Al2 Cu1 (10-10) in P-3m1, trigonal, 10.0-Å-thick slab by GGA-PBE -> average distance from each atom to its closest neighbor 2.511 Å, vertical distance between the film's topmost and bottommost nuclei 8.771 Å, shortest interatomic contact 2.485 Å
CdSnTe3 in R3m by GGA-PBE -> cell length a 4.389 Å, c 27.76 Å, theoretical density 6.603 g/cm³, average distance from each atom to its closest neighbor 3.004 Å, shortest interatomic contact 2.916 Å
Al5 Ni3 in P4/mmm, tetragonal, neutral vacancy on the Ni sublattice (V_Ni) (site 3 of 3), 32-atom supercell by GGA-PBEsol -> average nearest-neighbor outward relaxation at the defect site -0.027 Å, largest displacement magnitude among host-lattice atoms 0.223 Å
Al1 Br1 N2 Sn1, thin (100)-oriented layer, film thickness ~7 Å, plane indexed on the ordered lattice, I replacing the outermost Br atoms by GGA-PBEsol -> workfunction 5.1 eV
ordered In0.75Ga0.25P0.75As0.25 in Pm, monoclinic by GGA-PBE -> In–neighbour distance averaged over the 4 closest atoms 2.588 Å, Ga–neighbour distance averaged over the 4 closest atoms 2.473 Å
MgMnO3 ilmenite, In at the Mg position (In_Mg), site fraction 1/8 by GGA-PBEsol (remark: doubtful: the moment doesn't fit the electron count, so bands are partly filled on this k-mesh) -> total spin moment per cell 0.799 μB, highest spin magnetic moment among all atomic sites 2.731 μB
Mo2S3Te in P21/m, sheet, 1 layer by HSE (remark: doubtful) -> electron affinity 3.4 eV
In1 Li1 O1 Te1 in Pmm2, orthorhombic by LDA -> DOS within ~0.4 eV of EF 0.202 states/eV per atom